Compound  Symmetry  System  Functional  Result
Al2PAs  Pm  +0.8% [010] uniaxial strain  PBE  longest center-to-vertex distance in the As coordination polyhedron 2.480 Å; mean strain normal to the load axis -0.197 %
Ga4Al3As7  Cm  -1.2% biaxial strain in the (100) plane  LDA  longest center-to-vertex distance in the As coordination polyhedron 2.438 Å; out-of-plane strain ε⊥ for the (100) orientation 0.696 %
As2Se3  C2/m  -2% uniaxial strain along [001]  PBE+D3(BJ)  longest center-to-vertex distance in the As coordination polyhedron 2.763 Å; mean strain normal to the load axis 0.509 %
LiGaAsCl  I2_12_12_1  pressure: 6 GPa  PBE  longest center-to-vertex distance in the As coordination polyhedron 2.555 Å; relative change in volume ΔV/V0 -15.75 %